Calculated properties

According to r²SCAN, orthorhombic silver copper selenide (AgCuSe) (Pnma, No. 62) has a mean electron mass of 0.55 electron masses.